Calculated properties

- tetragonal CuGaSe2(101) deposited on monoclinic ZnWO4(010): r²SCAN+rVV10 W_sep 0.410 J m-2, smallest cross-interface atomic separation 2.00 Å, interfacial dipole shift -0.00766 eV
- fcc Pt(100) deposited on tetragonal V8N(100): r²SCAN+rVV10 W_sep 6.49 J m-2, smallest cross-interface atomic separation 2.37 Å, work function difference (Pt minus V8N) 0.980 eV
- cubic AlAs(100) deposited on cubic CaTe(100): r²SCAN+rVV10 W_sep 0.529 J m-2, smallest cross-interface atomic separation 2.67 Å, interfacial dipole shift 1.40 eV
- C40 NbGe2(10-10) deposited on 1:2 ordered perovskite Ba3MgNb2O9(11-20): r²SCAN+rVV10 (remark: this method failed a lab check: work of separation) W_sep 1.38 J m-2
- P63/mcm Y5Si3(0001) on Fm-3m Au(100), fit 4: r²SCAN+rVV10 W_sep 3.69 J m-2, smallest cross-interface atomic separation 2.49 Å, work function difference (Y5Si3 minus Au) -2.77 eV
- film of Pt(111) on AlF3(01−12) (rhombohedral trifluoride type): r²SCAN+rVV10 (remark: this method failed a lab check: a work of adhesion's change between two substrates) W_sep 0.350 J m-2, work of adhesion (capped at twice the metal surface energy) 0.345 J m-2, contact angle θ 147 deg
- cubic ErSb(100) deposited on tetragonal Zr3GeO8(001): r²SCAN+rVV10 (remark: this method failed a lab check: work of separation) W_sep 1.28 J m-2
- hexagonal Pt2B(0001) deposited on α-SrTa2O6(100): r²SCAN+rVV10 (remark: this method failed a lab check: work of separation) W_sep 0.832 J m-2
- hexagonal CdSe(10-10) deposited on cubic SrSe(100): r²SCAN+rVV10 W_sep 0.447 J m-2, smallest cross-interface atomic separation 2.74 Å, interfacial dipole shift 1.53 eV
- Pm-3m HoRh(111) on P63/mmc Co(0001): r²SCAN+rVV10 W_sep 3.55 J m-2, smallest cross-interface atomic separation 2.51 Å, work function difference (HoRh minus Co) -1.03 eV
- cubic K2Pt(111) deposited on hexagonal Al5C3N(0001): r²SCAN+rVV10 W_sep 0.397 J m-2, smallest cross-interface atomic separation 2.57 Å, interfacial dipole shift -1.56 eV
- Ru(0001) on ZrN(001) (rock salt structure): r²SCAN+rVV10 W_sep 3.41 J m-2, work of adhesion (capped at twice the metal surface energy) 3.41 J m-2, contact angle θ 87.0 deg, interfacial distance 2.37 Å